| crystal | space group | system | method | remark | result |
|---|---|---|---|---|---|
| Au₃Bi₃In₂Sn | P3m1, no. 156 | (0001) biaxial strain, ε = +1% | PBE | doubtful | energy difference ΔE with respect to the unstrained lattice 1.014 meV atom⁻¹ |
| Ni₃Fe | R-3m, no. 166 | (11-20) biaxial strain, ε = +0.5% | EAM (force field) | - | energy difference ΔE with respect to the unstrained lattice 0.740 meV atom⁻¹; avg. in-plane stress (+ = tension) 2.196 GPa |